Simulation summary

W$_{12}$NbTa [Cmmm]; SCAN (remark: doubtful: it includes the strain energy of another functional's geometry); ΔH$_{mix}$ relative to NbW$_6$ (Fmmm) and TaW$_6$ (Fmmm): -0.012 meV/atom